Calculated properties

r2SCAN+rVV10 predicts that Re on free-standing graphene with a quadruple vacancy formed by removing one C and its three nearest neighbours (remark: this method missed its lab check) has an energy at the most stable site relative to bulk Re of 1.47 eV and a relative energy of the deepest site (zero: adatom on pristine sheet) of -6.33 eV.